GGA-PBEsol predicts that CdZn4S5 in Imm2, no. 44 (remark: without LO-TO splitting) has a highest zone-center phonon of 331 cm-1.